Calculated properties

Calculations on a pair made of an interstitial hydrogen atom and a vacant silicon site in zincblende Si₀.₅Ge₀.₅ (an ordered alloy, charge -1, spin 1, about C3v symmetry, nucleus: Ge with 3 Si at 2.40 to 2.43 Å and 1 H at 2.74 Å, with the most spin, mean of 3 alike) with HSE06 (remark: the isotropic part lacks core polarization) yield a ⁷³Ge isotropic HF parameter a of -104 MHz and a ⁷³Ge axial hyperfine parameter b (defined by A∥ = a + 2b) of -7.05 MHz. With HSE06, we obtain for a vacancy of Ge in diamond-cubic Ge (Fd-3m) (at the measured lattice, charge -1, spin 1/2, about Cs symmetry, nucleus: Ge with 4 Ge at 2.45 to 2.49 Å, 2.49 Å from the atom with the most spin) (remark: probably depends on the cell's size; sensitive to the k-mesh; the isotropic part lacks core polarization) a ⁷³Ge isotropic HF parameter a of -8.75 MHz and a ⁷³Ge axial hyperfine parameter b (defined by A∥ = a + 2b) of -1.51 MHz. Calculations on a vacancy of O in rutile GeO2 (P42/mnm) (charge +1, spin 1/2, about C2v symmetry, nucleus: Ge with 6 O at 1.87 to 1.95 Å, 3.41 Å from the atom with the most spin) with PBEsol on HSE06 geometries (remark: this charge is never the stable one; the isotropic part lacks core polarization) yield a ⁷³Ge isotropic HF parameter a of -43.9 MHz and a ⁷³Ge axial hyperfine parameter b (defined by A∥ = a + 2b) of -1.21 MHz.